Calculated properties

DFT (r2SCAN) predicts that AlGaN6Y4 (No. 12) (remark: doubtful: the cell and its end members may not have kept one structure) has an alloy formation enthalpy from the Immm parent compounds Y2AlN3 and Y2GaN3 of -7.691 meV per atom.